{"formula": "MnRe5Cd2Ge4", "sg": "Cmmm", "xc": "DFT-HSE06", "remark": "not the ground state; doubtful: the cell and its end members may not have kept one structure", "energy of mixing from Mn3CdGe2 and Re3CdGe2 in the P6/mmm structure [meV/atom]": -45.71}
{"formula": "Mn3Re3Cd2Ge4", "sg": "Cmmm", "xc": "DFT-HSE06", "remark": "doubtful: the cell and its end members may not have kept one structure", "energy of mixing from Mn3CdGe2 and Re3CdGe2 in the P6/mmm structure [meV/atom]": -56.76}